Computed values

At the rev-vdW-DF2 level, surface-bound MoBr4 on silicon-terminated tetragonal MoSi2(112) shows a closest Mo(ads)–Si(surf) contact of 2.45 angstrom, a nearest-neighbour distance from adsorbate Mo to surface Mo of 3.13 angstrom, a closest Br(ads)–Si(surf) contact of 2.42 angstrom and a maximum Mo–Br bond distance in the adsorbate of 2.73 angstrom. According to rev-vdW-DF2, MoBr2 on Si-terminated Mo5Si3(110) has a closest Mo(ads)–Si(surf) contact of 2.37 angstrom, a nearest-neighbour distance from adsorbate Mo to surface Mo of 2.81 angstrom, a closest Br(ads)–Mo(surf) contact of 2.65 angstrom and a maximum Mo–Br bond distance in the adsorbate of 2.70 angstrom. According to r2SCAN+rVV10, Mo(CO)6 on clean CoSi2(111) with a Si-Co-Si trilayer termination (not dissociated, surface concentration 0.91E14 cm-2) (remark: at best metastable, as a reacted form is lower in r2SCAN+rVV10) has a shortest bond length between an Mo atom of the adsorbate and an Si atom of the surface of 2.96 angstrom, a shortest bond length between an O atom of the adsorbate and an Si atom of the surface of 1.80 angstrom, a shortest bond length between an C atom of the adsorbate and an Co atom of the surface of 1.77 angstrom, a largest change in molybdenum-carbon bond length on adsorption of 0.169 angstrom and a largest change in carbon-oxygen bond length on adsorption of 0.143 angstrom. According to rev-vdW-DF2, MoCl adsorbed on Mo(110) precovered with 14.3 Si per nm² (1.12 nm² cell) (remark: the surface itself rearranges) has a closest Mo(ads)–Si(surf) contact of 2.46 angstrom, a nearest-neighbour distance from adsorbate Mo to surface Mo of 2.76 angstrom and a d(Mo–Cl) in the adsorbate of 2.34 angstrom. According to rev-vdW-DF2, MoI2 adsorbed on Si-terminated Mo3Si(110) has a closest Mo(ads)–Si(surf) contact of 2.45 angstrom, a nearest-neighbour distance from adsorbate Mo to surface Mo of 2.51 angstrom, a closest I(ads)–Mo(surf) contact of 2.92 angstrom and a d(Mo–I) in the adsorbate of 2.74 angstrom.